With PBEsol, we obtain for ordered Hf0.5Zr0.5O2 (#129) (remark: doubtful) a hole effective mass (harmonic mean over directions) of 0.707 m_e.
With r²SCAN+rVV10, we obtain for Sn2H2Cl4 (#14) (remark: doubtful) a hole effective mass (harmonic mean over directions) of 2.216 m_e.
Calculations on K2MgGeS4 (I-42m) with TASK (remark: doubtful) yield a hole effective mass (harmonic mean over directions) of 1.123 m_e.
With r²SCAN+D3(BJ), we obtain for C6H6In2Br2Se4 (#2) (pressurized to 1 GPa) (remark: doubtful) a hole effective mass (harmonic mean over directions) of 2.848 m_e.
Calculations on C3H3IO2 (#64) (pressurized to 1 GPa) with HSE06+D3(BJ) (remark: doubtful) yield a hole effective mass (harmonic mean over directions) of 3.353 m_e.
Calculations on CaCdZnSe3 (Imm2) with HLE17 yield a hole effective mass (harmonic mean over directions) of 1.229 m_e.
Calculations on CsCl-type CsBr (Pm-3m) with PBEsol (remark: doubtful) yield a hole effective mass (harmonic mean over directions) of 1.020 m_e.
With r2SCAN, we obtain for SnZrBa2O6 (#123) a hole effective mass (harmonic mean over directions) of 1.414 m_e.
Calculations on YbNaCs2F6 (#225) with r²SCAN+rVV10 (remark: doubtful) yield a hole effective mass (harmonic mean over directions) of 6.874 m_e.
With rVV10, we obtain for C3H3BrN2O3 (#11) ((100)-plane biaxial strain: +1%, cell clamped out of plane) (remark: doubtful) a hole effective mass (harmonic mean over directions) of 3.003 m_e.
Calculations on C16H16N2Te4 (#2) with r2SCAN (remark: doubtful) yield a hole effective mass (harmonic mean over directions) of 1.629 m_e.
With LDA, we obtain for berndtite (tin disulfide) (#164) (applied [1-100]–[11-20] shear of +2.4%) a hole effective mass (harmonic mean over directions) of 1.120 m_e.